Computed values

Q: What does HSE06 give for the zirconium-oxygen pair (Zr_Hf–O_i) in HfO2 (hafnium oxide) [Pca21, #29] (charge -1, spin 1/2, about C1 symmetry, nucleus: Zr with 8 O at 2.05 to 2.32 Å, part of the defect, 4.3 Å from the atom with the most spin) (remark: this charge is never the stable one; the electron may be partly the host's own)?
A: The net f spin on the atom (in its PAW sphere) is 0.001 electrons.

Q: What does HSE06 give for the strontium-vacancy pair (Sr_Hf–Va_O) in HfZrO4 (HZO) [Pc, #7] (polar orthorhombic phase, Hf and Zr in alternate (001) planes, charge -1, spin 1/2, on the O site with 2 Hf and 1 Zr at a mean 2.11 Å, about C1 symmetry, nucleus: Zr with 6 O at 2.03 to 2.24 Å, with the most spin)?
A: The net f spin on the atom (in its PAW sphere) is 0.001 electrons.